Within r²SCAN+rVV10, NiAg3In2 (P2/m) is found to have an E_form of 0.0 eV/atom. MgZnSi₂P₄ (I4̄, no. 82) was studied in PET-MAD-S 1.6+D3(BJ) (machine-learned potential), where its E_form equals -0.4 eV/atom. Within rVV10, LaHCl₂ (R3m, no. 160) is found to have an E_form of -2.0 eV/atom. Within GGA-PBEsol, InVO4 (F-43m) is found to have an E_form of -2.0 eV/atom.